RPBE ΔSCF on r2SCAN+rVV10 geometries predicts that a surface Ru atom (bonded to 9 Ru, and to C of the adsorbate; level with the adsorbate-free surface's top heavy atom; one of 3 alike) beside reacted tricarbonyl(1,3-cyclohexadiene)ruthenium (split into C8H8O2Ru (on Ru) and CO (on Ru)) on bare Ru(0001) (coverage 0.99 per nm²) (remark: its lab check passed, but had no case like this; other products may be lower) has a Ru 3d5/2 binding energy (referenced to the Fermi level, calibrated to one measured line) of 279.63 eV and a Ru 3d5/2 chemical shift referenced to the substrate's own Ru 3d5/2 line of -0.37 eV.

r2SCAN ΔSCF on r2SCAN+rVV10 geometries predicts that a surface Ru atom (bonded to 6 Al and 4 Ru, and to Si and Cl of the adsorbate; 0.2 Å above the adsorbate-free surface's top heavy atom; one of 2 alike) beside reacted SiMeCl3 (split into CH3Si (on Al and Ru) and 3 × Cl (on Al and Ru)) on clean RuAl(110) surface (coverage = 1.00/nm2) (remark: its lab check passed, but had no case like this; its calibration, in a metal, may not carry over; other products may be lower) has a Ru 3d5/2 binding energy (referenced to the Fermi level, calibrated to one measured line) of 279.11 eV.